Calculated properties

TaNbRuRh in I-4m2 by DFT (r2SCAN) → field gradient Vzz (Ta) -0.74 ×10²¹ V/m², field gradient's asymmetry (Ta) 0.00, quadrupole coupling size (Ta) 56.8 MHz, highest NQR line (Ta) 12.2 MHz, field gradient Vzz (Nb) 0.67 ×10²¹ V/m², field gradient's asymmetry (Nb) 0.00
Mg₃Cu₄Ge₂ in P-62m by DFT (r2SCAN) → field gradient Vzz (Mg) -0.10 ×10²¹ V/m², field gradient's asymmetry (Mg) 0.46, quadrupole coupling size (Mg) 0.483 MHz, highest NQR line (Mg) 0.140 MHz, field gradient Vzz (Ge) -2.37 ×10²¹ V/m², field gradient's asymmetry (Ge) 0.00
MgSn(CO₃)₂ in R-3 by DFT (r2SCAN) → field gradient Vzz (C) 2.94 ×10²¹ V/m², field gradient's asymmetry (C) 0.00, field gradient Vzz (O) 11.9 ×10²¹ V/m², field gradient's asymmetry (O) 0.95, quadrupole coupling size (O) 7.39 MHz, highest NQR line (O) 1.97 MHz
SrMg₂RhZn in P4/mmm by DFT (r2SCAN) → field gradient Vzz (Sr) -0.42 ×10²¹ V/m², field gradient's asymmetry (Sr) 0.00, quadrupole coupling size (Sr) 3.09 MHz, highest NQR line (Sr) 0.514 MHz, field gradient Vzz (Mg) -3.37 ×10²¹ V/m², field gradient's asymmetry (Mg) 0.14
C₈H₈Br₂O₂ in P2₁/c by r2SCAN+rVV10 → field gradient Vzz (O) 17.5 ×10²¹ V/m², field gradient's asymmetry (O) 0.73, quadrupole coupling size (O) 10.8 MHz, highest NQR line (O) 2.99 MHz, field gradient Vzz (Br) 75.8 ×10²¹ V/m², field gradient's asymmetry (Br) 0.14
Cu2FeSbO6 in P1 by r2SCAN+U → field gradient Vzz (Fe) -2.48 ×10²¹ V/m², field gradient's asymmetry (Fe) 0.67, field gradient Vzz (Sb) -2.97 ×10²¹ V/m², field gradient's asymmetry (Sb) 0.52, quadrupole coupling size (Sb) 39.0 MHz, highest NQR line (Sb) 11.2 MHz
HoSF in P4/nmm by DFT (r2SCAN) → field gradient Vzz (S) -2.66 ×10²¹ V/m², field gradient's asymmetry (S) 0.00, quadrupole coupling size (S) 4.46 MHz, highest NQR line (S) 2.23 MHz, field gradient Vzz (F) 1.49 ×10²¹ V/m², field gradient's asymmetry (F) 0.00
AlTaW₂O₈ in P2/c by r2SCAN+U → field gradient Vzz (Al) 0.75 ×10²¹ V/m², field gradient's asymmetry (Al) 0.31, quadrupole coupling size (Al) 2.66 MHz, highest NQR line (Al) 0.783 MHz, field gradient Vzz (Ta) -7.87 ×10²¹ V/m², field gradient's asymmetry (Ta) 0.64
BaRh3Ge2 in Imma by DFT (r2SCAN) → field gradient Vzz (Ba) 17.6 ×10²¹ V/m², field gradient's asymmetry (Ba) 0.05, quadrupole coupling size (Ba) 100 MHz, highest NQR line (Ba) 50.1 MHz, field gradient Vzz (Ge) -7.83 ×10²¹ V/m², field gradient's asymmetry (Ge) 0.65
Sc₅PtCu₂ in I4/mcm by DFT (r2SCAN) → field gradient Vzz (Cu) 6.84 ×10²¹ V/m², field gradient's asymmetry (Cu) 0.82, quadrupole coupling size (Cu) 36.4 MHz, highest NQR line (Cu) 20.1 MHz
Mg₂Rh₃Al in Cmmm by DFT (r2SCAN) → field gradient Vzz (Mg) -0.18 ×10²¹ V/m², field gradient's asymmetry (Mg) 0.60, quadrupole coupling size (Mg) 0.872 MHz, highest NQR line (Mg) 0.246 MHz, field gradient Vzz (Al) -0.75 ×10²¹ V/m², field gradient's asymmetry (Al) 0.03
SrLa8Co4 in I4/m by DFT (r2SCAN) → field gradient Vzz (Sr) 0.07 ×10²¹ V/m², field gradient's asymmetry (Sr) 0.00, quadrupole coupling size (Sr) 0.508 MHz, highest NQR line (Sr) 0.085 MHz, field gradient Vzz (Co) 2.45 ×10²¹ V/m², field gradient's asymmetry (Co) 0.05